CdInVF6 [C2] by r2SCAN+U -> absolute difference between majority- and minority-spin VBM energies 0.61 eV, onset of opposite-spin states above the bottom of the conduction band 1.18 eV